{"formula": "amorphous InGaZnO4", "case": "In atom (with a share of the trapped electrons; neighbours O at 2.06, 2.22, 2.28 and 2.31 Å; nearest metal Ga at 2.62 Å; 1.58 Å from the defect) at an O vacancy (charge 0; the missing O was bonded to 2 In and 2 Ga; nearest metals In at 1.6 Å, Ga at 2.0 Å, Ga at 2.4 Å, In at 2.6 Å and Zn at 2.9 Å)", "xc": "HSE06 on r2SCAN geometries", "remark": "such values missed their lab check, which had only other elements; a learned potential made the glass", "C_Q (e²qQ/h) of ¹¹⁵In [MHz]": -365, "asymmetry ηQ of the quadrupole coupling tensor": 0.24}
{"formula": "amorphous In-Ga oxide (In:Ga = 3:1)", "case": "In atom (bonded to 6 O at 2.09 to 2.35 Å), defect-free, quenched sample 3", "xc": "r²SCAN", "remark": "such values missed their lab check, which had only other elements; a learned potential made the glass", "C_Q (e²qQ/h) of ¹¹⁵In [MHz]": 168, "asymmetry ηQ of the quadrupole coupling tensor": 0.81}
{"formula": "non-crystalline In–Ga–Zn oxide with [In]:[Ga]:[Zn] = 3:2:1", "case": "In atom (bonded to 6 O; 3.27 Å from the defect) at interstitial H (charge -1; as H on metal; nearest metals Ga at 1.8 Å, In at 2.0 Å, Zn at 2.4 Å, In at 2.5 Å and Ga at 2.8 Å)", "xc": "HSE06 on r2SCAN geometries", "remark": "such values missed their lab check, which had only other elements; a learned potential made the glass; usually not the lowest form at this charge; includes a lasting rearrangement of the glass", "C_Q (e²qQ/h) of ¹¹⁵In [MHz]": 275}
{"formula": "amorphous In-Ga-Zn oxide (In:Ga:Zn = 1:3:6)", "case": "In atom (bonded to 5 O; 3.65 Å from the defect) at an O vacancy (charge 0; the missing O was bonded to 2 In, 1 Ga and 1 Zn; nearest metals Zn at 1.8 Å, In at 1.8 Å, Ga at 2.3 Å, In at 2.6 Å and Zn at 3.3 Å)", "xc": "LAK on r2SCAN geometries", "remark": "such values missed their lab check, which had only other elements; a learned potential made the glass; it may ionize in a larger cell", "C_Q (e²qQ/h) of ¹¹⁵In [MHz]": 218}
{"formula": "non-crystalline In–Ga–Zn oxide with [In]:[Ga]:[Zn] = 5:1:6", "case": "In atom (bonded to 6 O at 2.05 to 2.42 Å), pristine structure from quench run 3", "xc": "HSE06 on r2SCAN geometries", "remark": "such values missed their lab check, which had only other elements; a learned potential made the glass", "C_Q (e²qQ/h) of ¹¹⁵In [MHz]": 262}
{"formula": "amorphous oxide of In and Zn in the atomic ratio 2:1", "case": "In atom (bonded to 5 O; to 6 O without the defect; 2.17 Å from the defect) at an O vacancy (charge +2; the missing O was bonded to 3 In; nearest metals In at 2.2 Å, In at 2.2 Å, In at 2.8 Å, In at 3.3 Å and In at 3.6 Å)", "xc": "LAK on r2SCAN geometries", "remark": "such values missed their lab check, which had only other elements; a learned potential made the glass; includes a lasting rearrangement of the glass", "C_Q (e²qQ/h) of ¹¹⁵In [MHz]": 176}
{"formula": "amorphous In-Ga-Zn oxide (In:Ga:Zn = 10:1:1)", "case": "In atom (bonded to 5 O; 3.96 Å from the defect) at an O vacancy (charge +2; the missing O was bonded to 2 In, 1 Ga and 1 Zn; nearest metals Zn at 1.9 Å, In at 2.3 Å, In at 2.5 Å, Ga at 2.5 Å and Ga at 3.6 Å)", "xc": "HSE06 on r2SCAN geometries", "remark": "such values missed their lab check, which had only other elements; a learned potential made the glass", "C_Q (e²qQ/h) of ¹¹⁵In [MHz]": 254}
{"formula": "amorphous oxide of In and Zn in the atomic ratio 1:3", "case": "In atom (bonded to 6 O at 2.13 to 2.32 Å), pristine structure from quench run 2", "xc": "HSE06 on r2SCAN geometries", "remark": "such values missed their lab check, which had only other elements; a learned potential made the glass", "C_Q (e²qQ/h) of ¹¹⁵In [MHz]": 131}
{"formula": "am-In2O3", "case": "In atom (bonded to 5 O at 2.08 to 2.18 Å), pristine structure from quench run 2", "xc": "r2SCAN with semicore states", "remark": "such values missed their lab check, which had only other elements; a learned potential made the glass", "C_Q (e²qQ/h) of ¹¹⁵In [MHz]": 301}
{"formula": "amorphous In-Ga-Zn oxide (In:Ga:Zn = 4:1:1)", "case": "In atom (bonded to 6 O at 2.09 to 2.34 Å), defect-free, quenched sample 4", "xc": "LAK on r2SCAN geometries", "remark": "such values missed their lab check, which had only other elements; a learned potential made the glass", "C_Q (e²qQ/h) of ¹¹⁵In [MHz]": -162}
{"formula": "non-crystalline In–Ga–Zn oxide with [In]:[Ga]:[Zn] = 3:1:1", "case": "In atom (bonded to 5 O at 2.09 to 2.30 Å), pristine structure from quench run 3", "xc": "r²SCAN", "remark": "such values missed their lab check, which had only other elements; a learned potential made the glass", "C_Q (e²qQ/h) of ¹¹⁵In [MHz]": 128, "asymmetry ηQ of the quadrupole coupling tensor": 0.45}
{"formula": "amorphous In-Ga oxide (In:Ga = 2:1)", "case": "In atom (bonded to 6 O; 2.99 Å from the defect) at interstitial H (charge -1; as a hydroxyl; nearest metals Ga at 2.3 Å, In at 2.6 Å, Ga at 2.7 Å, In at 3.0 Å and Ga at 3.5 Å)", "xc": "r²SCAN", "remark": "such values missed their lab check, which had only other elements; a learned potential made the glass; it may ionize in a larger cell; metals trap two of the electrons, and in HSE06 such forms are almost never as stable as charge +1; includes a lasting rearrangement of the glass", "C_Q (e²qQ/h) of ¹¹⁵In [MHz]": 227, "asymmetry ηQ of the quadrupole coupling tensor": 0.81}